DFT results

Boltzmann equation in r2SCAN run on orthorhombic CaTeO₄ in #60 finished: off-diagonal share of the lattice thermal conductivity at room temperature from r2SCAN Boltzmann transport = 5.00 %, lattice thermal conductivity anisotropy ratio κ_max/κ_min at room temperature (BTE, r2SCAN) = 1.83, worst-direction phonon thermal conductivity k_ph at room temperature (Boltzmann transport, r2SCAN) = 4.24 W/m-K, mean ratio of phonon line width to phonon frequency at room temperature (DFT-BTE, r2SCAN) = 1.50 %, r2SCAN direction-averaged lattice thermal conductivity κ_L at room temperature = 5.65 W/m-K
GGA-PBEsol run on rhombohedral YHf₃N₄ in #166 finished: ρ = 11.78 g/cm3, formation energy ΔE_cp relative to the most competing phases = 14 meV per atom, total density of states (TDOS) at E_F = 0.28 per eV per atom
r2SCAN+U, quasi-harmonic to first order run on hexagonal FeInO3 in P63/mmc finished: r2SCAN+U mean linear CTE at room temperature = 5.8 10⁻⁶/K, linear expansion coefficient α averaged over 300–1000 K using r2SCAN with a Hubbard U correction = 7.2 10⁻⁶/K, thermodynamic Grüneisen parameter at room temperature from r2SCAN with a Hubbard U correction = 1.17, (∂p/∂T)_V (300 K, r2SCAN+U) = 3.20 MPa/K, axial thermal expansivity α_a at room temperature using r2SCAN with a Hubbard U correction = 6.4 10⁻⁶/K, lattice thermal expansion coefficient (1/b)(db/dT) at room temperature from r2SCAN with a Hubbard U correction = 6.4 10⁻⁶/K
Boltzmann equation in r2SCAN+rVV10 run on sulvanite-type Cu₃VTe₄ finished: off-diagonal share of the lattice thermal conductivity at room temperature from r2SCAN Boltzmann transport = 0.74 %, lattice thermal conductivity anisotropy ratio κ_max/κ_min at room temperature (BTE, r2SCAN) = 1.00, worst-direction phonon thermal conductivity k_ph at room temperature (Boltzmann transport, r2SCAN) = 6.78 W/m-K, mean ratio of phonon line width to phonon frequency at room temperature (DFT-BTE, r2SCAN) = 0.75 %, r2SCAN BTE lattice thermal conductivity at room temperature, averaged over x, y and z = 6.78 W/m-K
HSE06 run on tetragonal AgPN₂ in #122 finished: net magnetization = 0.00 Bohr magnetons per atom
r²SCAN run on BaSrZrNbO6 in F-43m finished: G-modulus = 92 GPa, Young's modulus (Y) = 234 GPa
perturbation theory (r2SCAN) run on tetragonal Mg₂HgZnSe₄ in #121 finished: high-frequency dielectric constant used as input to AMSET = 5.9
r²SCAN run on rhombohedral La₃Pd₄ in #148 finished: clean-limit λ_L (r2SCAN, SOC-corrected where applicable) = 95 nm, intrinsic coherence length ξ_0 (r²SCAN, SOC-corrected where applicable) = 499 nm, electron–phonon coupling constant times mean square phonon energy = 43.8 meV², Allen-Dynes logarithmic average frequency ω_ln (r2SCAN, any SOC correction included) = 7.8 meV
HSE06, on the structure from r2SCAN+rVV10 run on monoclinic ScSbS₃ in #11 finished: high-frequency dielectric constant (HSE06) = 7.56
r²SCAN run on Sc3IrSi3 in Pnma, (201) surface finished: surface energy γ = 1.68 J/m²
r²SCAN run on hexagonal NiPdGe in #189 finished: G-modulus = 54 GPa, Young's modulus (Y) = 146 GPa
r²SCAN run on monoclinic ScNi₈P₂ in #12 finished: volume per atom = 11.6 Å³/atom